{"compound": "Rb2AgAsS4", "space_group": "P-1", "system": "(001) surface, ending in S over Rb", "method": "r2SCAN+rVV10", "Δz of surface S (positive away from the slab center) [Å]": -0.02}